DFT results

According to LAK ΔSCF on r²SCAN geometries, an O atom (of a hydroxyl; neighbours In at 2.08 Å (which has 4 O), In at 2.15 Å (5 O); H at 0.981 Å; 0.98 Å from the defect) at an O vacancy holding two H (charge +2; as one H on metal and a hydroxyl; the missing O was bonded to 4 In; nearest metals In at 2.3 Å, In at 2.3 Å, In at 2.3 Å, In at 2.6 Å and Ga at 3.6 Å) in a-InGaZnO₄ at a low density of 5.53 g/cm³ (remark: a learned potential made the glass; without the cell's charged background, about 0.2 eV higher per unit of positive charge) has a core-level O 1s binding-energy shift (relative to its element's mean in the defect-free film) of 1.21 eV.